Mo2HfC3 (P-3m1, no. 164); LAK; volume 11.2 A^3/atom
Bi2ZnCaBa (Cmc2_1, no. 36), (001) plane strained biaxially by +1.5%; PBEsol; lowest optical-branch frequency at the BZ center (negative for an imaginary mode) 39.30 cm-1